Simulation summary

At the DFT (PBEsol) level, rhombohedral Sn₂Ge₃Se₃Te₂ (R3m) (+2.4% uniaxial deformation along [010], cell otherwise fixed) shows an average nearest-neighbor distance of 2.828 Å, a shortest Sn nearest-neighbour distance of 2.849 Å and a maximum distance from Sn to its first-shell neighbors of 3.161 Å.

At the EAM (force field) level, tetragonal NiPtCo₆Fe₆ (P4mm) (external pressure of 4 GPa) shows a volume of 11.2 Å^3/atom.

According to DFT (PBE), tetragonal NaCsHI (P4mm) has a CBM effective mass of 0.47 m₀.

According to MACE-MPA-0 (machine-learned potential), rhombohedral AlFeBi₂O₆ (R3) (+1.5% uniaxial strain parallel to [0001]) (remark: not the ground state) has a strain energy per atom of 1.341 meV per atom and a uniaxial stress (+ tensile, − compressive) of 2.288 GPa.